an O vacancy in amorphous In-Ga-Zn oxide (In:Ga:Zn = 3:2:1), 32 sampled sites that can trap electrons, Fermi level at the conduction band minimum
functional: HSE06
remark: a learned potential made the glass; not checked against measurements
percentage of sites with q = 0 as the lowest-energy charge state: 9 %